Relaxed structures from a DFT study of the reaction O-SiHMe(OEt)* + H2O → O-SiHMe(OH)* + EtOH (co-reactant's ligand exchange; following O-H* + SiHMe(OEt)2 → O-SiHMe(OEt)* + EtOH; the grafted Si is bonded to one O of the surface) on α-cristobalite SiO2(101) with 4.9 single silanols per nm²

They can include metastable forms, forms that only their symmetry keeps from distorting, and reference structures, such as a clean host or a free molecule. Many lattices were held, and may come from another functional. Learned potentials proposed many of the starting structures, and made any amorphous part.

A slab (3 C, 26 H, 66 O and 33 Si atoms), relaxed in r2SCAN+rVV10 with the first 40 atoms held:
128
Lattice="12.8567 0 0 -2.0524 12.6918 0 0 0 25" pbc="T T F"
H 7.08 2.814 6
H 3.353 5.987 6
H -0.375 9.16 6
H 8.755 12.333 6
H 1.73 0.184 6.474
H 10.859 3.357 6.474
H 7.132 6.53 6.474
H 3.405 9.703 6.474
O 5.86 1.102 7.332
O 2.133 4.275 7.332
O 11.262 7.448 7.332
O 7.535 10.621 7.332
Si 6.589 2.542 7.355
Si 2.862 5.715 7.355
Si -0.866 8.888 7.355
Si 8.264 12.061 7.355
Si 2.254 0.294 7.843
O 9.266 0.518 7.774
Si 11.383 3.467 7.843
O 5.539 3.691 7.774
Si 7.656 6.64 7.843
O 1.812 6.864 7.774
Si 3.929 9.813 7.843
O 10.942 10.037 7.774
O 0 2.816 7.898
O 9.129 5.989 7.898
O 5.402 9.162 7.898
O 1.675 12.335 7.898
Si 5.232 0.017 8.345
O 2.383 1.84 8.29
Si 1.505 3.19 8.345
O 11.512 5.013 8.29
Si 10.634 6.363 8.345
O 7.785 8.186 8.29
Si 6.907 9.536 8.345
O 4.058 11.358 8.29
O 7.806 2.577 8.414
O 4.078 5.75 8.414
O 0.351 8.923 8.414
O 9.48 12.096 8.414
Si 9.101 1.72 8.843
O 10.413 2.665 8.871
Si 5.384 4.894 8.856
O 6.682 5.853 8.864
Si 1.651 8.064 8.855
O 2.953 9.022 8.865
Si 10.777 11.236 8.85
O -0.777 12.195 8.869
O 5.236 0.65 9.839
O 1.475 3.783 9.845
O 10.686 7.034 9.806
O 6.974 10.191 9.813
O 8.838 1.145 10.326
O 10.569 10.645 10.34
O 5.244 4.332 10.366
O 1.475 7.479 10.351
O 9.386 5.273 11.221
O 5.535 8.49 11.183
Si 6.314 9.907 11.249
Si 4.647 0.416 11.326
Si 10.069 6.741 11.259
O 1.766 11.715 11.31
Si 0.946 3.622 11.359
O 0.208 2.187 11.547
O 8.975 7.88 11.608
O 5.285 11.098 11.589
O -0.085 4.812 11.706
Si 9.429 1.298 11.818
O 3.671 1.631 11.751
O 10.901 0.627 11.856
Si 5.794 4.551 11.88
Si 1.995 7.697 11.872
Si 11.092 10.793 11.862
O -0.285 10.175 12.025
O 7.275 3.95 12.095
O 3.472 7.076 12.079
O 2.127 9.268 12.227
O 9.613 2.842 12.255
O 2.215 3.743 12.344
O 5.884 6.118 12.265
Si 5.009 7.472 12.337
O -1.653 12.349 12.298
O 5.853 0.386 12.406
Si 12.376 1.007 12.39
Si 8.834 4.256 12.363
O 11.236 6.844 12.365
O 7.475 9.911 12.376
Si 1.237 10.606 12.362
Si 8.772 9.018 12.743
O 8.442 0.516 12.831
Si 3.47 2.84 12.817
Si -0.328 5.976 12.821
O 10.065 9.993 12.829
Si 5.116 12.204 12.761
O 4.796 3.764 12.87
O 0.969 6.948 12.868
O 9.079 4.935 13.824
O 5.192 8.207 13.786
O 1.396 11.204 13.84
O 12.285 1.497 13.954
H 10.003 4.961 14.13
H 6.089 8.182 14.151
O 8.415 8.321 14.172
H 4.878 10.504 14.177
O 4.955 11.468 14.196
O 3.069 2.34 14.296
O -0.735 5.371 14.255
H 8.775 7.44 14.331
H 11.781 0.923 14.54
H 6.289 1.662 14.717
H -0.113 4.732 14.714
H 3.561 1.635 14.785
H 0.26 2.76 14.938
H 1.646 3.338 15.14
H 1.202 -0.001 15.278
O 0.715 3.506 15.367
Si 1.314 11.603 15.413
O 4.147 0.348 15.634
H -1.055 10.962 15.617
C 6.088 1.771 15.786
H 5.481 2.668 15.929
C -0.459 11.848 15.856
H 2.021 10.577 16.212
H 3.967 12.351 16.208
C 5.396 0.547 16.336
H 7.042 1.918 16.3
H -0.584 12.075 16.918
H 5.167 0.674 17.4

A slab (3 C, 26 H, 66 O and 33 Si atoms), relaxed in r2SCAN+rVV10 with the first 40 atoms held:
128
Lattice="12.8567 0 0 -2.0524 12.6918 0 0 0 25" pbc="T T F"
H 7.08 2.814 6
H 3.353 5.987 6
H -0.375 9.16 6
H 8.755 12.333 6
H 1.73 0.184 6.474
H 10.859 3.357 6.474
H 7.132 6.53 6.474
H 3.405 9.703 6.474
O 5.86 1.102 7.332
O 2.133 4.275 7.332
O 11.262 7.448 7.332
O 7.535 10.621 7.332
Si 6.589 2.542 7.355
Si 2.862 5.715 7.355
Si -0.866 8.888 7.355
Si 8.264 12.061 7.355
Si 2.254 0.294 7.843
O 9.266 0.518 7.774
Si 11.383 3.467 7.843
O 5.539 3.691 7.774
Si 7.656 6.64 7.843
O 1.812 6.864 7.774
Si 3.929 9.813 7.843
O 10.942 10.037 7.774
O 0 2.816 7.898
O 9.129 5.989 7.898
O 5.402 9.162 7.898
O 1.675 12.335 7.898
Si 5.232 0.017 8.345
O 2.383 1.84 8.29
Si 1.505 3.19 8.345
O 11.512 5.013 8.29
Si 10.634 6.363 8.345
O 7.785 8.186 8.29
Si 6.907 9.536 8.345
O 4.058 11.358 8.29
O 7.806 2.577 8.414
O 4.078 5.75 8.414
O 0.351 8.923 8.414
O 9.48 12.096 8.414
Si 9.11 1.722 8.85
O 10.409 2.681 8.863
Si 5.377 4.887 8.851
O 6.676 5.849 8.866
Si 1.654 8.065 8.856
O 2.954 9.024 8.867
Si 10.775 11.239 8.851
O -0.771 12.186 8.869
O 5.214 0.619 9.85
O 1.532 3.884 9.792
O 10.684 7.022 9.814
O 6.901 10.174 9.829
O 5.191 4.251 10.326
O 10.527 10.679 10.347
O 8.957 1.156 10.352
O 1.493 7.496 10.365
O 0.184 2.144 11.195
Si 0.887 3.605 11.233
O 9.172 5.39 11.195
Si 9.994 6.783 11.245
Si 4.619 0.419 11.341
O 5.441 8.584 11.32
Si 6.258 9.988 11.296
O 1.769 11.697 11.397
O -0.19 4.76 11.578
O 8.996 8.006 11.568
O 3.599 1.627 11.694
O 5.288 11.221 11.654
Si 5.69 4.498 11.847
Si 9.459 1.42 11.871
Si 1.941 7.674 11.911
Si 11.047 10.863 11.866
O -0.347 10.198 12.007
O 10.932 0.809 12.126
O 7.166 3.9 12.109
O 5.819 6.086 12.103
O 9.594 2.998 12.203
O 3.422 7.097 12.202
O 2.073 3.701 12.318
Si 8.701 4.333 12.336
O 2.017 9.233 12.344
O -1.642 12.42 12.272
O 5.808 0.464 12.43
Si 12.488 1.146 12.355
O 11.146 6.769 12.384
Si 4.989 7.436 12.369
O 7.45 9.978 12.389
Si 1.158 10.605 12.417
Si -0.404 5.879 12.733
Si 8.75 9.097 12.74
O 8.403 0.697 12.837
Si 3.344 2.808 12.781
O 0.883 6.859 12.828
Si 5.113 12.346 12.828
O 4.652 3.767 12.851
O 10.028 10.087 12.86
O -0.104 1.874 13.792
O 8.913 5.034 13.797
O 5.302 7.922 13.898
O 1.259 11.146 13.928
H 0.833 1.97 14.049
O -0.761 5.149 14.145
H 6.236 8.062 14.128
O 8.386 8.321 14.13
O 2.835 2.243 14.206
H 9.813 4.971 14.151
H 8.728 7.423 14.235
H -0.426 4.252 14.274
O 5.047 11.736 14.301
H 2.821 9.585 14.482
H 4.456 10.975 14.543
H 3.285 1.567 14.766
H 4.194 8.956 14.773
H 5.837 1.586 14.9
H -1.363 12.611 15.041
O 3.595 9.677 15.052
H -1.49 10.867 15.276
Si 0.847 11.565 15.46
C -0.973 11.77 15.618
O 3.651 0.302 15.798
C 5.664 1.627 15.979
H 5.096 2.531 16.213
H 3.473 12.185 16.234
H 1.379 10.532 16.37
C 4.944 0.392 16.455
H 6.639 1.694 16.468
H -1.239 11.931 16.667
H 4.761 0.433 17.534

A slab (3 C, 26 H, 66 O and 33 Si atoms), relaxed in r2SCAN+rVV10 with the first 40 atoms held:
128
Lattice="12.8567 0 0 -2.0524 12.6918 0 0 0 25" pbc="T T F"
H 7.08 2.814 6
H 3.353 5.987 6
H -0.375 9.16 6
H 8.755 12.333 6
H 1.73 0.184 6.474
H 10.859 3.357 6.474
H 7.132 6.53 6.474
H 3.405 9.703 6.474
O 5.86 1.102 7.332
O 2.133 4.275 7.332
O 11.262 7.448 7.332
O 7.535 10.621 7.332
Si 6.589 2.542 7.355
Si 2.862 5.715 7.355
Si -0.866 8.888 7.355
Si 8.264 12.061 7.355
Si 2.254 0.294 7.843
O 9.266 0.518 7.774
Si 11.383 3.467 7.843
O 5.539 3.691 7.774
Si 7.656 6.64 7.843
O 1.812 6.864 7.774
Si 3.929 9.813 7.843
O 10.942 10.037 7.774
O 0 2.816 7.898
O 9.129 5.989 7.898
O 5.402 9.162 7.898
O 1.675 12.335 7.898
Si 5.232 0.017 8.345
O 2.383 1.84 8.29
Si 1.505 3.19 8.345
O 11.512 5.013 8.29
Si 10.634 6.363 8.345
O 7.785 8.186 8.29
Si 6.907 9.536 8.345
O 4.058 11.358 8.29
O 7.806 2.577 8.414
O 4.078 5.75 8.414
O 0.351 8.923 8.414
O 9.48 12.096 8.414
Si 9.101 1.718 8.847
O 10.411 2.667 8.869
Si 5.383 4.894 8.853
O 6.683 5.851 8.866
Si 1.651 8.065 8.853
O 2.954 9.022 8.867
Si 10.776 11.237 8.854
O -0.775 12.192 8.868
O 5.237 0.65 9.839
O 1.496 3.794 9.841
O 10.685 7.021 9.815
O 6.971 10.186 9.815
O 8.842 1.142 10.329
O 1.475 7.478 10.349
O 10.563 10.654 10.345
O 5.227 4.331 10.362
O 9.349 5.271 11.22
O 5.531 8.482 11.185
Si 6.309 9.902 11.249
Si 4.644 0.398 11.32
Si 0.926 3.587 11.335
Si 10.052 6.729 11.263
O 1.767 11.696 11.288
O 0.197 2.152 11.469
O 8.975 7.881 11.613
O 5.275 11.089 11.588
O -0.101 4.783 11.687
Si 9.435 1.289 11.826
O 3.657 1.607 11.75
O 10.901 0.623 11.864
Si 5.774 4.545 11.875
Si 1.988 7.691 11.872
Si 11.077 10.815 11.872
O -0.301 10.18 12.027
O 7.247 3.929 12.091
O 3.465 7.076 12.089
O 9.599 2.842 12.25
O 2.105 9.258 12.243
O 5.87 6.108 12.27
Si 5.005 7.469 12.34
O -1.657 12.362 12.315
O 5.838 0.371 12.411
Si 12.367 1.027 12.421
O 2.168 3.7 12.366
Si 8.805 4.242 12.355
O 11.215 6.802 12.382
O 7.465 9.905 12.38
Si 1.223 10.604 12.352
Si 8.769 9.022 12.746
O 8.425 0.517 12.826
Si 3.453 2.821 12.801
Si -0.332 5.946 12.797
O 10.06 9.993 12.832
Si 5.112 12.198 12.759
O 4.763 3.761 12.86
O 0.959 6.923 12.854
O 9.032 4.925 13.82
O 5.192 8.199 13.791
O 1.397 11.229 13.82
O 12.212 1.498 13.948
H 9.946 4.907 14.147
H 6.096 8.194 14.139
O -0.703 5.322 14.244
O 8.412 8.312 14.171
H 4.884 10.494 14.172
O 4.945 11.459 14.194
O 3.071 2.316 14.295
H 8.751 7.419 14.305
H -0.095 2.169 14.397
H 6.14 1.607 14.691
H -0.084 4.682 14.651
H 3.524 1.58 14.785
H 1.745 3.016 15.007
H -1.034 12.566 15.187
O 0.849 3.327 15.304
Si 1.204 11.575 15.394
H -1.128 10.833 15.484
O 3.997 0.332 15.706
C 6.002 1.69 15.772
C -0.591 11.746 15.762
H 5.439 2.605 15.975
H 3.835 12.266 16.132
H 6.989 1.785 16.232
H 1.9 10.549 16.203
C 5.301 0.474 16.326
H 0.812 3.19 16.255
H -0.77 11.933 16.824
H 5.142 0.572 17.406

A slab (3 C, 24 H, 65 O and 33 Si atoms), relaxed in r2SCAN+rVV10 with the first 40 atoms held:
125
Lattice="12.8567 0 0 -2.0524 12.6918 0 0 0 25" pbc="T T F"
H 7.08 2.814 6
H 3.353 5.987 6
H -0.375 9.16 6
H 8.755 12.333 6
H 1.73 0.184 6.474
H 10.859 3.357 6.474
H 7.132 6.53 6.474
H 3.405 9.703 6.474
O 5.86 1.102 7.332
O 2.133 4.275 7.332
O 11.262 7.448 7.332
O 7.535 10.621 7.332
Si 6.589 2.542 7.355
Si 2.862 5.715 7.355
Si -0.866 8.888 7.355
Si 8.264 12.061 7.355
Si 2.254 0.294 7.843
O 9.266 0.518 7.774
Si 11.383 3.467 7.843
O 5.539 3.691 7.774
Si 7.656 6.64 7.843
O 1.812 6.864 7.774
Si 3.929 9.813 7.843
O 10.942 10.037 7.774
O 0 2.816 7.898
O 9.129 5.989 7.898
O 5.402 9.162 7.898
O 1.675 12.335 7.898
Si 5.232 0.017 8.345
O 2.383 1.84 8.29
Si 1.505 3.19 8.345
O 11.512 5.013 8.29
Si 10.634 6.363 8.345
O 7.785 8.186 8.29
Si 6.907 9.536 8.345
O 4.058 11.358 8.29
O 7.806 2.577 8.414
O 4.078 5.75 8.414
O 0.351 8.923 8.414
O 9.48 12.096 8.414
Si 9.109 1.719 8.855
O 10.409 2.678 8.865
Si 5.378 4.893 8.857
O 6.681 5.848 8.866
Si 1.651 8.065 8.853
O 2.954 9.02 8.867
Si 10.777 11.238 8.851
O -0.773 12.189 8.868
O 5.226 0.639 9.841
O 1.521 3.852 9.809
O 10.666 7.008 9.821
O 6.943 10.177 9.822
O 1.454 7.486 10.349
O 10.541 10.666 10.343
O 8.944 1.152 10.36
O 5.191 4.333 10.364
O 0.123 2.142 11.229
Si 0.86 3.587 11.248
O 9.198 5.339 11.218
O 5.462 8.515 11.214
Si 4.595 0.411 11.312
Si 9.984 6.755 11.255
Si 6.26 9.927 11.255
O 1.731 11.698 11.303
O -0.193 4.768 11.585
O 8.962 7.959 11.583
O 5.249 11.141 11.577
O 3.6 1.631 11.683
Si 9.415 1.369 11.897
Si 5.664 4.549 11.901
Si 1.92 7.687 11.887
Si 11.042 10.847 11.871
O -0.349 10.198 12.043
O 3.399 7.09 12.128
O 10.894 0.779 12.164
O 7.136 3.937 12.152
O 9.514 2.937 12.277
O 2.034 3.659 12.349
O 5.785 6.118 12.279
O 2.026 9.249 12.281
O -1.667 12.406 12.273
O 5.781 0.404 12.414
Si 12.453 1.121 12.383
Si 8.684 4.315 12.373
O 11.137 6.77 12.391
Si 4.94 7.49 12.365
O 7.412 9.933 12.391
Si 1.175 10.617 12.374
Si -0.404 5.891 12.735
Si 8.731 9.067 12.744
O 8.361 0.58 12.832
Si 3.331 2.793 12.788
O 0.874 6.881 12.826
O 10.001 10.068 12.838
Si 5.062 12.241 12.756
O 4.619 3.775 12.862
O -0.129 1.815 13.834
O 8.919 5.029 13.825
O 5.144 8.216 13.815
O 1.33 11.253 13.836
H 0.807 1.871 14.098
O 2.877 2.194 14.217
H 9.83 4.987 14.155
O -0.756 5.166 14.152
H 8.693 7.41 14.249
H 6.05 8.204 14.159
O 8.394 8.323 14.154
H 4.865 10.532 14.179
O 4.894 11.498 14.187
H -0.387 4.286 14.302
H 3.434 1.561 14.734
H 6.202 1.765 14.685
Si 1.391 11.558 15.431
O 4.129 0.354 15.63
H -0.911 12.385 15.564
C 5.979 1.896 15.747
H 5.311 2.755 15.852
H -0.846 10.653 15.903
H 2.261 10.563 16.098
C -0.335 11.605 16.074
H 3.984 12.487 16.225
C 5.361 0.648 16.328
H 6.914 2.124 16.265
H -0.359 11.817 17.147
H 5.122 0.789 17.388

A slab (1 C, 20 H, 65 O and 33 Si atoms), relaxed in r2SCAN+rVV10 with the first 40 atoms held:
119
Lattice="12.8567 0 0 -2.0524 12.6918 0 0 0 25" pbc="T T F"
H 7.08 2.814 6
H 3.353 5.987 6
H -0.375 9.16 6
H 8.755 12.333 6
H 1.73 0.184 6.474
H 10.859 3.357 6.474
H 7.132 6.53 6.474
H 3.405 9.703 6.474
O 5.86 1.102 7.332
O 2.133 4.275 7.332
O 11.262 7.448 7.332
O 7.535 10.621 7.332
Si 6.589 2.542 7.355
Si 2.862 5.715 7.355
Si -0.866 8.888 7.355
Si 8.264 12.061 7.355
Si 2.254 0.294 7.843
O 9.266 0.518 7.774
Si 11.383 3.467 7.843
O 5.539 3.691 7.774
Si 7.656 6.64 7.843
O 1.812 6.864 7.774
Si 3.929 9.813 7.843
O 10.942 10.037 7.774
O 0 2.816 7.898
O 9.129 5.989 7.898
O 5.402 9.162 7.898
O 1.675 12.335 7.898
Si 5.232 0.017 8.345
O 2.383 1.84 8.29
Si 1.505 3.19 8.345
O 11.512 5.013 8.29
Si 10.634 6.363 8.345
O 7.785 8.186 8.29
Si 6.907 9.536 8.345
O 4.058 11.358 8.29
O 7.806 2.577 8.414
O 4.078 5.75 8.414
O 0.351 8.923 8.414
O 9.48 12.096 8.414
Si 5.383 4.897 8.844
Si 10.774 11.237 8.846
Si 9.104 1.719 8.851
O 10.41 2.671 8.865
O 6.682 5.853 8.865
Si 1.65 8.066 8.856
O 2.954 9.02 8.866
O -0.774 12.187 8.87
O 1.545 3.788 9.847
O 10.687 7.018 9.816
O 6.942 10.191 9.817
O 5.23 0.615 9.851
O 8.885 1.155 10.346
O 5.22 4.326 10.345
O 10.517 10.638 10.322
O 1.461 7.495 10.358
O 9.301 5.284 11.195
O 5.461 8.531 11.195
Si 4.626 0.385 11.333
O 0.12 2.113 11.3
Si 0.904 3.526 11.303
Si 10.035 6.726 11.255
Si 6.273 9.932 11.256
O 1.748 11.684 11.356
O -0.112 4.738 11.636
O 8.971 7.887 11.603
O 5.271 11.14 11.616
O 3.641 1.621 11.698
Si 11.045 10.791 11.84
Si 9.425 1.329 11.863
Si 5.748 4.579 11.853
Si 1.951 7.685 11.892
O 10.886 0.666 12.002
O -0.343 10.136 11.963
O 7.208 3.944 12.103
O 3.432 7.075 12.102
O 5.857 6.145 12.22
O 9.58 2.888 12.27
Si 4.969 7.491 12.341
O 2.048 9.243 12.309
O -1.662 12.341 12.267
O 5.806 0.398 12.437
Si 12.414 1.033 12.378
O 2.066 3.55 12.438
Si 8.764 4.276 12.353
O 11.198 6.756 12.379
O 7.437 9.895 12.378
Si 1.152 10.588 12.39
Si 8.741 9.017 12.743
O 8.388 0.582 12.844
Si 3.453 2.804 12.781
O 4.696 3.829 12.822
Si -0.351 5.881 12.758
O 0.925 6.871 12.846
O 10.023 10.003 12.82
Si 5.092 12.242 12.796
O 8.981 4.996 13.803
O 5.155 8.184 13.804
O 12.576 1.661 13.862
O 1.199 11.198 13.875
H 6.059 8.214 14.149
H 9.883 4.951 14.155
O -0.724 5.183 14.183
O 8.403 8.299 14.164
O 4.964 11.539 14.245
O 3.334 2.218 14.309
H 8.699 7.386 14.272
H 4.75 10.6 14.272
H -0.324 4.327 14.376
H 0.249 1.113 14.476
H 4.155 2.245 14.81
H 2.27 1.005 14.949
H -1.62 10.174 14.981
O 1.688 0.256 15.195
Si 0.43 11.508 15.294
H -0.322 9.215 15.705
C -0.798 10.2 15.702
H 1.514 11.619 16.296
H -1.227 10.37 16.693

A slab (1 C, 20 H, 65 O and 33 Si atoms), relaxed in r2SCAN+rVV10 with the first 40 atoms held:
119
Lattice="12.8567 0 0 -2.0524 12.6918 0 0 0 25" pbc="T T F"
H 7.08 2.814 6
H 3.353 5.987 6
H -0.375 9.16 6
H 8.755 12.333 6
H 1.73 0.184 6.474
H 10.859 3.357 6.474
H 7.132 6.53 6.474
H 3.405 9.703 6.474
O 5.86 1.102 7.332
O 2.133 4.275 7.332
O 11.262 7.448 7.332
O 7.535 10.621 7.332
Si 6.589 2.542 7.355
Si 2.862 5.715 7.355
Si -0.866 8.888 7.355
Si 8.264 12.061 7.355
Si 2.254 0.294 7.843
O 9.266 0.518 7.774
Si 11.383 3.467 7.843
O 5.539 3.691 7.774
Si 7.656 6.64 7.843
O 1.812 6.864 7.774
Si 3.929 9.813 7.843
O 10.942 10.037 7.774
O 0 2.816 7.898
O 9.129 5.989 7.898
O 5.402 9.162 7.898
O 1.675 12.335 7.898
Si 5.232 0.017 8.345
O 2.383 1.84 8.29
Si 1.505 3.19 8.345
O 11.512 5.013 8.29
Si 10.634 6.363 8.345
O 7.785 8.186 8.29
Si 6.907 9.536 8.345
O 4.058 11.358 8.29
O 7.806 2.577 8.414
O 4.078 5.75 8.414
O 0.351 8.923 8.414
O 9.48 12.096 8.414
Si 9.11 1.722 8.849
Si 1.647 8.064 8.848
O 10.409 2.679 8.863
Si 5.379 4.893 8.853
O 6.679 5.851 8.865
O 2.954 9.017 8.871
Si 10.776 11.238 8.851
O -0.772 12.187 8.868
O 5.259 0.614 9.848
O 1.547 3.838 9.82
O 10.683 7.021 9.814
O 6.893 10.163 9.837
O 8.95 1.149 10.346
O 1.417 7.466 10.331
O 10.537 10.667 10.343
O 5.198 4.319 10.354
O 0.17 2.099 11.215
O 9.205 5.351 11.183
Si 10.005 6.756 11.246
Si 4.638 0.377 11.319
Si 0.895 3.546 11.26
O 5.472 8.538 11.33
Si 6.275 9.951 11.314
O 1.782 11.659 11.328
O 3.618 1.592 11.643
O -0.166 4.714 11.607
O 8.991 7.958 11.59
O 5.288 11.166 11.699
Si 9.455 1.393 11.867
Si 5.699 4.524 11.882
Si 1.919 7.626 11.857
Si 11.069 10.825 11.863
O 3.397 7.004 12.033
O -0.318 10.168 11.982
O 10.92 0.76 12.112
O 7.175 3.917 12.111
O 9.594 2.966 12.217
Si 8.719 4.315 12.337
O 5.805 6.091 12.267
O 2.049 9.183 12.278
O -1.632 12.379 12.283
Si 12.474 1.087 12.365
O 2.061 3.595 12.382
O 11.164 6.737 12.376
Si 4.913 7.432 12.37
O 7.471 9.944 12.4
Si 1.199 10.56 12.359
O 5.786 0.402 12.454
Si -0.392 5.849 12.742
O 8.392 0.672 12.825
Si 3.384 2.745 12.756
O 4.66 3.735 12.84
O 0.895 6.829 12.825
Si 8.771 9.058 12.761
O 10.055 10.041 12.848
Si 5.113 12.315 12.848
O -0.147 1.798 13.816
O 8.938 5.024 13.791
O 4.938 8.033 13.892
O 1.333 11.134 13.867
H 9.838 4.969 14.147
H 0.761 1.757 14.154
O 3.015 2.082 14.201
O -0.753 5.136 14.161
H 8.703 7.384 14.244
O 8.446 8.312 14.167
H -0.417 4.242 14.301
H 5.804 8.245 14.266
O 5.08 11.751 14.344
H 3.598 1.392 14.534
H 4.435 11.078 14.649
H 3.631 9.116 14.74
O 3.331 9.912 15.213
Si 1.763 10.402 15.283
H 0.882 9.23 15.487
H 2.439 12.44 16.45
C 1.666 11.679 16.605
H 0.688 12.169 16.61
H 1.834 11.244 17.593

A slab (1 C, 20 H, 65 O and 33 Si atoms), relaxed in r2SCAN+rVV10 with the first 40 atoms held:
119
Lattice="12.8567 0 0 -2.0524 12.6918 0 0 0 25" pbc="T T F"
H 7.08 2.814 6
H 3.353 5.987 6
H -0.375 9.16 6
H 8.755 12.333 6
H 1.73 0.184 6.474
H 10.859 3.357 6.474
H 7.132 6.53 6.474
H 3.405 9.703 6.474
O 5.86 1.102 7.332
O 2.133 4.275 7.332
O 11.262 7.448 7.332
O 7.535 10.621 7.332
Si 6.589 2.542 7.355
Si 2.862 5.715 7.355
Si -0.866 8.888 7.355
Si 8.264 12.061 7.355
Si 2.254 0.294 7.843
O 9.266 0.518 7.774
Si 11.383 3.467 7.843
O 5.539 3.691 7.774
Si 7.656 6.64 7.843
O 1.812 6.864 7.774
Si 3.929 9.813 7.843
O 10.942 10.037 7.774
O 0 2.816 7.898
O 9.129 5.989 7.898
O 5.402 9.162 7.898
O 1.675 12.335 7.898
Si 5.232 0.017 8.345
O 2.383 1.84 8.29
Si 1.505 3.19 8.345
O 11.512 5.013 8.29
Si 10.634 6.363 8.345
O 7.785 8.186 8.29
Si 6.907 9.536 8.345
O 4.058 11.358 8.29
O 7.806 2.577 8.414
O 4.078 5.75 8.414
O 0.351 8.923 8.414
O 9.48 12.096 8.414
Si 10.773 11.237 8.847
Si 9.11 1.72 8.853
O 10.409 2.678 8.866
Si 5.379 4.893 8.855
O 6.681 5.849 8.865
Si 1.651 8.065 8.855
O 2.953 9.022 8.867
O -0.772 12.185 8.87
O 5.234 0.629 9.841
O 1.54 3.83 9.825
O 10.676 7.013 9.818
O 6.925 10.185 9.823
O 10.496 10.655 10.326
O 8.951 1.144 10.355
O 5.2 4.324 10.357
O 1.466 7.487 10.353
O 0.162 2.107 11.241
O 9.237 5.313 11.201
O 5.498 8.501 11.233
Si 4.615 0.405 11.315
Si 0.897 3.552 11.273
Si 10.01 6.735 11.254
Si 6.285 9.916 11.275
O 1.785 11.678 11.352
O -0.156 4.73 11.618
O 8.975 7.922 11.601
O 3.609 1.615 11.671
O 5.266 11.11 11.661
Si 11.059 10.805 11.832
Si 9.457 1.356 11.882
Si 5.696 4.531 11.888
Si 1.947 7.672 11.89
O -0.33 10.142 11.894
O 10.927 0.744 12.133
O 7.171 3.916 12.117
O 3.429 7.077 12.117
O 9.559 2.92 12.267
O 5.817 6.096 12.274
O 2.045 9.231 12.305
O -1.631 12.356 12.253
O 5.819 0.448 12.398
Si 12.488 1.069 12.376
O 2.055 3.604 12.399
Si 8.717 4.293 12.357
O 11.171 6.747 12.381
Si 4.97 7.467 12.372
O 7.46 9.93 12.387
Si 1.154 10.576 12.359
Si -0.373 5.875 12.746
O 8.411 0.572 12.832
Si 3.38 2.761 12.802
O 0.909 6.856 12.827
Si 8.764 9.045 12.75
O 10.054 10.021 12.833
Si 5.085 12.278 12.765
O 4.658 3.753 12.85
O -0.114 1.731 13.844
O 8.941 5.007 13.808
O 5.171 8.171 13.831
O 1.111 11.173 13.844
H 0.811 1.755 14.135
O 3.024 2.122 14.244
H 9.843 4.951 14.157
O -0.742 5.185 14.176
H 6.071 8.138 14.185
O 8.414 8.324 14.168
O 4.818 11.647 14.248
H 8.733 7.421 14.291
H -0.304 4.357 14.4
H 4.919 10.694 14.356
H 3.654 1.508 14.682
H 3.368 12.647 15.145
O 4.512 0.137 15.439
Si 1.506 11.48 15.396
H 1.522 0.035 15.94
H 2.274 10.325 15.912
H -0.727 11.006 16.285
C -0.027 11.844 16.345
H 0.192 12.033 17.399
